Simulation summary

r2SCAN gives Ge (110) covered by ZrOs a γ_int of 0.47 J/m².

r2SCAN gives BP (110) covered by Pd2Ge a γ_int of 1.92 J/m².

r2SCAN predicts that Ni2Si on Si(111) has a γ_int of 0.51 J/m².

r2SCAN gives 4H-SiC (000-1) covered by TiIr3 a γ_int of 1.09 J/m².

r2SCAN predicts that AlN (000-1) covered by TiS has a γ_int of 1.29 J/m².

r2SCAN gives InGaAs2 (001) covered by Zr2Rh a γ_int of -0.49 J/m².

r2SCAN gives Ga2AsP (001) covered by Ni a γ_int of 0.54 J/m².

r2SCAN gives AlGaN2 (0001) covered by Ti3Ga a γ_int of -2.72 J/m².